DFT results

At the transition-state theory on RPBE//r²SCAN+rVV10 level, the etch step (*Si)SiF3 + HCl(g) → *SiH + SiClF3(g) (HCl breaking the last Si-Si back bond) on Si(111), with one H on each top Si atom (1.15 nm² cell) (remark: r2SCAN+rVV10 missed its lab check on barriers) shows a common logarithm of the rate in s⁻¹ per empty site for crossing the barrier from the gas at 1 Torr and 25 °C of -30.0, a common logarithm of the rate in s⁻¹ per empty site for crossing the barrier from the gas at 1 Torr and 250 °C of -16.1 and a common logarithm of the rate in s⁻¹ per empty site for crossing the barrier from the gas at 1 Torr and 600 °C of -8.6.